Calculated properties

Compound  Space group  System  Method  Remark  Result
polar orthorhombic (Pca21) ZrO2  -  stress-free, uniform polarization reversal with the polar and spacer layers swapping roles  r2SCAN+rVV10  not checked against measurements  half the switched polarization along c 53.7 μC/cm²
amorphous 2:2:1 indium-gallium-zinc oxide  -  In atom (bonded to 6 O at 2.12 to 2.35 Å), pristine structure from quench run 3  DFT (r2SCAN)  such values missed their lab check, which had only other elements; a learned potential made the glass  ¹¹⁵In NQCC (C_Q) -166 MHz; ηQ 0.58
non-crystalline Al2O3 with 7.2 surface OH groups per square nanometer  -  RuO4 adsorbed, 1.11 nm² periodic slab, gas held at 10 Pa  transition-state theory on HSE06-D3(BJ)//r2SCAN+rVV10  not checked against measurements; includes a surface proton's move; one patch of a glass that a learned potential made; the slab has a lower form  log10(equilibrium coverage) of the molecularly adsorbed species at 250 °C, as a fraction of sites and with reactions neglected -4.1
clean (11-20) AlN  -  neutral P atom on N's site, cell area 1.07 nm²  RPBE//r2SCAN+rVV10  r2SCAN+rVV10 missed its lab check  segregation energy from the fifth atomic layer to the top atomic layer (negative if favourable) -3.34 eV; segregation energy from the fifth atomic layer to the second atomic layer (negative if favourable) -0.49 eV; segregation energy from the fifth atomic layer to the third atomic layer (negative if favourable) -0.34 eV; segregation energy from the fifth atomic layer to the fourth atomic layer (negative if favourable) -0.04 eV
gas-phase EI fragmentation pathway FeH2(CO) + e⁻ → FeH(CO) + H⁺ + 2e⁻  -  -  r2SCAN-D4//ωB97X-D3(BJ)  not checked against measurements; a ground state's spin is unsure  reaction threshold energy from thermochemistry at 0 K 15.20 eV
amorphous InGaZnO4 cooled from the melt at 270 K/ps  -  O atom (bonded to 1 In, 1 Ga and 1 Zn at 1.80 to 2.10 Å), pristine structure from quench run 8  r2SCAN with semicore states  such values missed their lab check; a learned potential made the glass  ¹⁷O QCC (C_Q) 6.07 MHz
Rh  Fm-3m  Ar migration by the interstitial mechanism, under 1 bar of Ar, as if the solution stayed dilute and no compound formed  RPBE + harmonic transition-state theory on rescaled r2SCAN geometries and vibrations  not checked against measurements; the small cell strains the interstitial, raising its energy; the small cell strains the saddle, raising its energy  log₁₀ of the permeability Φ (atoms m⁻¹ s⁻¹) at 100 °C -158.1; log₁₀ of the permeability Φ (atoms m⁻¹ s⁻¹) at 400 °C -80.8; log₁₀ of the permeability Φ (atoms m⁻¹ s⁻¹) at 800 °C -44.9
Mo(NMe2)4 adsorbed on W(110), with half a layer of O in threefold hollows (2×1)  -  adsorbed without dissociation, 0.88/nm²  vdW-DF2  -  shortest bond length between an N atom of the adsorbate and an W atom of the surface 2.31 Å
Al(CH3CH(CH2)CH3)(acac) adsorbed on Al/Ni-terminated NiAl(110)  -  acac: acetylacetonate  RPBE//rev-vdW-DF2  the same calculation in rev-vdW-DF2 missed its lab check  reaction energy to form it from solid aluminum and gaseous CH4, H2O and H2 7.60 eV
the gas-phase dissociation SnH2Me → SnH2 + CH3  -  -  r2SCAN-D4//ωB97X-D3(BJ)  not checked against measurements  bond dissociation energy (BDE) at 0 K 1.70 eV
pristine RuAl(110)  -  surface Al atom (bonded to 6 Ru and 4 Al, and to Cl of the adsorbate; level with the adsorbate-free surface's top heavy atom) beside reacted TiCl4 (split into Cl3Ti (on Al and Ru) and Cl (on Al and Ru)), adsorption density 1.00 nm⁻²  r2SCAN ΔSCF on r2SCAN+rVV10 geometries  its lab check passed, but had no case like this; other products may be lower  Al 2p3/2 chemical shift referenced to the substrate's own Al 2p3/2 line 0.80 eV; Al 2p3/2 BE shift from the substrate line (initial-state part only) 0.92 eV; Al 2p3/2 XPS shift due to final-state effects, measured from the substrate's own peak -0.12 eV
one Cu interstitial in FSG (SiOF) with 7% F  -  defect charge 0, ensemble average over cells  PBEsol on r2SCAN geometries  not checked against measurements; the glass is a bond-switching model  migration barrier over 10 Å from the lowest-energy site 0.29 eV